clean m-HfO2(-111), etch step NF3(g) → F (on 1 Hf) + NF2 (on 1 Hf) (NF3 breaking its N-F bond), surface area of 1.31 nm² per cell by r2SCAN+rVV10 => interatomic F-N distance in the activated complex (bond cleaved by the reaction) 1.85 Å, lower bound on the imaginary frequency of the first-order saddle point 393 cm-1
Ir(111) at zero adsorbate coverage, etch step NF3(g) → F (on 1 Ir) + NF2 (on 1 Ir) (NF3 breaking its N-F bond), surface area of 1.02 nm² per cell by r2SCAN+rVV10 => interatomic F-N distance in the activated complex (bond cleaved by the reaction) 1.62 Å, lower bound on the imaginary frequency of the first-order saddle point 241 cm-1